With PBEsol, we obtain for InGa2AlAs4 in R3m (on the lattice of InGa2AlP4) a frequency of the lowest Γ-point optical mode (negative values denote imaginary frequencies) of 27.87 cm-1.
With r2SCAN, we obtain for GaCaPO in P3m1 a frequency of the lowest Γ-point optical mode (negative values denote imaginary frequencies) of 126.6 cm-1, a mean phonon thermal conductivity κ_ph at a temperature of 300 K of 12.91 W/(m K), a κ_lat ⊥ c at room temperature of 13.94 W/(m K), a κ_L along the c axis at room temperature of 10.87 W/(m K) and a directionally averaged lattice thermal conductivity at room temperature without isotope scattering of 13.15 W/(m K).
Calculations on HfRuVSi2 in I-4m2 with HSE06 (remark: doubtful) yield a frequency of the lowest Γ-point optical mode (negative values denote imaginary frequencies) of 116.7 cm-1.
Calculations on rocksalt CdS (+4.5% strain applied along the [001] axis) with r2SCAN yield a frequency of the lowest Γ-point optical mode (negative values denote imaginary frequencies) of -39.58 cm-1.